We ran r2SCAN on CdPSbSr2 (space group Cmc21) and found that its calculated minimum vertical band gap is 0.761 eV.
When delafossite CuLaO2 is calculated with HSE06, the calculated minimum vertical band gap is 3.969 eV.
When Ge5Si (space group P3m1) (+0.8% uniaxial strain along [0001]) is calculated with HSE06, the calculated minimum vertical band gap is 1.142 eV.
When Sn5STe4 (space group R-3m) (on the lattice of Pb5STe4) is calculated with HSE06, the calculated minimum vertical band gap is 0.379 eV.
When Al3PSb2 (space group Imm2) (+4.5% biaxial strain in the (001) plane, other dimensions held) is calculated with HSE06, the calculated minimum vertical band gap is 1.457 eV.
When Au2Br4CsRb5 (space group C2/m) (-1.5% biaxial strain in (001), no Poisson relaxation) is calculated with evGW@r2SCAN, the calculated minimum vertical band gap is 5.968 eV.
When alpha-quartz GeO2 (space group P3121) (uniaxial ε_[1-100] = +1.6%, ε⊥ = 0) is calculated with LAK, the calculated minimum vertical band gap is 4.308 eV. In the lab, unstrained GeO2 (hexagonal, quartz type, P3121) shows a band gap of 6.6 eV.
When Ir2SbAsSe2 (space group P21) (-2.25% uniaxial strain along [001], other dimensions held) is calculated with LDA, the calculated minimum vertical band gap is 1.369 eV.
When CaSe4SiTl2 (space group I-42m) is calculated with PBEsol, the calculated minimum vertical band gap is 0.655 eV.
When H5K2Sc (space group P4/mmm) (with the lattice vectors of K2AlH5) is calculated with DD-RSH-CAM, the calculated minimum vertical band gap is 5.247 eV.
When Be4PbSSe4 (space group I-4m2) is calculated with LDA, the calculated minimum vertical band gap is 0.803 eV.
When ScTaO4 (space group I41md) is calculated with SCAN0, the calculated minimum vertical band gap is 6.140 eV.
When AlGaN5Sc3 (space group R3m) (under uniaxial strain of +1.5% in the [0001] direction) is calculated with HSEsol, the calculated minimum vertical band gap is 3.572 eV.
We ran HISS on zircon-type BiO4V (+2.25% biaxial strain in (001), no Poisson relaxation) and found that its calculated minimum vertical band gap is 4.682 eV, its E_strain is 10.64 meV per atom and its average of the two in-plane principal stresses (tension taken as positive) is 4.976 GPa.
When AlO3Sc (space group P21/m) is calculated with TASK, the calculated minimum vertical band gap is 6.376 eV.
We ran HSE06 on Al2AsIn2P3 (space group P-4m2) and found that its calculated minimum vertical band gap is 1.891 eV.
We ran HSEsol on GeSi9 (space group R3m) and found that its calculated minimum vertical band gap is 2.088 eV and its reciprocal of the direction-averaged inverse hole effective mass is 0.213 m_e.
We ran HSE06 on C6HfSi5 (space group R3) (-1.5% (0001) biaxial strain) and found that its calculated minimum vertical band gap is 2.984 eV.
We ran PBE0-1/3 on SiGe (space group P-6m2) and found that its calculated minimum vertical band gap is 2.311 eV.
We ran rSCAN on Br2Cl2Cs2Sn (space group I4/mmm) and found that its calculated minimum vertical band gap is 1.746 eV.
When In3Ga2As5 (space group R3m) (-1.5% biaxial strain in the (0001) plane) is calculated with HSE06, the calculated minimum vertical band gap is 0.461 eV.
When Al3AsSb2 (space group I-4m2) (under uniaxial strain of +3% in the [001] direction) is calculated with HSE06, the calculated minimum vertical band gap is 1.555 eV.
We ran B1WC on Ga2S3 (space group Imm2) and found that its calculated minimum vertical band gap is 2.659 eV. In the lab, Ga2S3 (Cc) shows a band gap of 3.2 eV.
We ran PBEsol+D3(BJ) on C2LiO2 (space group C2/m) and found that its calculated minimum vertical band gap is 2.471 eV.